DFT results

Formula, Symmetry, Case, measured, Functional, Result
(100) theta-Al2O3 surface, -, film thickness 11.6 Å, Al2O3 (amorphous): electron affinity 3 eV, HSE06@PBE, electron affinity 2.22 eV
TaW2Mo, Cmm2, "(010) surface, 9.0 Å film", -, r2SCAN meta-GGA, density of states within about 0.2 eV of the Fermi level 0.604 states/eV per atom